compound & symmetry & case & theory & remark & result \\
\hline
Bi4Sn2In5 & P2/m & neutral Sn vacancy (V_{Sn}), 33-atom supercell & HISS & doubtful & density of states within about 0.4 eV of the Fermi energy 0.407 states/eV per atom \\
ZnAg5Mg & P4/mmm & neutral Ag on the Mg site (Ag_{Mg}), 28-atom supercell & hybrid DFT (HSE06) & - & density of states within about 0.4 eV of the Fermi energy 0.265 states/eV per atom \\
B2 ZrCo & Pm-3m & neutral Co vacancy, 32-atom cell & DFT (PBEsol) & not the ground state & density of states within about 0.4 eV of the Fermi energy 1.069 states/eV per atom; spin polarisation in the vicinity of the Fermi level 1.36 %; total spin moment per cell 6.185 μB; maximum local spin moment 0.797 μB \\
GaZnRhIr & F-43m & - & PBEsol+SOC & - & density of states within about 0.4 eV of the Fermi energy 0.309 states/eV per atom \\
Pd4ScBa2Sb3 & P-4m2 & neutral Pd vacancy (V_{Pd}) (site 2 of 3), 30-atom supercell & DFT (PBEsol) & - & density of states within about 0.4 eV of the Fermi energy 0.561 states/eV per atom \\
Ta2AlTiC4 & P2/m & neutral Ta on the Ti site (Ta_{Ti}), 32-atom supercell & DFT (r2SCAN) & - & density of states within about 0.4 eV of the Fermi energy 0.232 states/eV per atom \\
PbCoIrO6 & P312 & neutral Cu in an interstitial position (Cu_{i}), 27-atom supercell & hybrid DFT (HSE06) & doubtful: the cells may be in different spin or electronic states, so their differences needn't come from the stated change & density of states within about 0.4 eV of the Fermi energy 0.106 states/eV per atom \\
Ni4PdPtFe2 & P4/mmm & - & DFT (r2SCAN) & - & density of states within about 0.4 eV of the Fermi energy 0.614 states/eV per atom; spin polarisation in the vicinity of the Fermi level -58.71 %; maximum local spin moment 3.386 μB \\